Calculated properties

Within rev-vdW-DF2//r²SCAN+rVV10, the reaction C2H2(g) → C2H2* (addition to dangling bonds; one C atom bonds to each site) at two neighbouring atoms of a step's edge (bare C and bare C) on stepped 4H-SiC(0001) surface with bilayer steps, H-terminated except at the reaction site (periodic surface cell, 2.62 nm²) (remark: not checked against measurements) is found to have a binding energy before reaction (negative if bound) of -0.20 eV and a reaction energy from separated reactants to product of -4.17 eV.
Within r²SCAN+rVV10, the etch step (*N)2(*NH)Si(NH2) + HF(g) → (*N)(*NH)SiF(NH2) + *NH (HF breaking the Si-N back bond (to *N)) on beta-Si₃N₄ (0001) surface bearing 6.0 NH₂ and 6.0 NH per nm² (1.50 nm^2 surface supercell) (remark: not checked against measurements) is found to have an initial-state adsorption energy E_ads (negative values indicate binding) of -0.80 eV.
The reaction O-H* + Al(OiPr)3 → O-Al(OiPr)2* + iPrOH (first ligand exchange) on (0001)-oriented α-Al₂O₃ with a hydroxylated surface, 15.3 bridge-bonded OH per nm² (periodic surface cell, 1.37 nm²) was studied in ωB97M-V//r²SCAN+rVV10 (remark: not checked against measurements), where its binding energy before reaction (negative if bound) equals -3.07 eV and its energy change from the separated reactants to the separated products, at the energetically preferred site found equals -2.12 eV.
Within r²SCAN+rVV10, the reaction Si-H* + SiPh(OMe)3 → Si-SiPh(OMe)2* + MeOH (ligand exchange on a hydrogen-ended surface) on 2×1-reconstructed Si(100) with each dimer atom terminated by one H (periodic surface cell, 1.18 nm²) (remark: not checked against measurements) is found to have a binding energy before reaction (negative if bound) of -0.51 eV, an overall reaction energy, from separated reactants to separated products of 0.61 eV, a reaction energy from separated reactants to adsorbed products, before desorption of 0.27 eV and an energy of desorption of the gaseous product of 0.34 eV.